First-principles data

When Zn4CsAs3 [P4/mmm] is calculated with r2SCAN+rVV10, the density is 5.65 g/cm³, the energy above competing phases is -41 meV/atom and the cohesive energy is 2.49 eV/atom.
When GaInAg2Te4 [I-4] is calculated with r2SCAN meta-GGA, the density is 5.84 g/cm³, the energy above competing phases is 2 meV/atom and the cohesive energy is 2.86 eV/atom.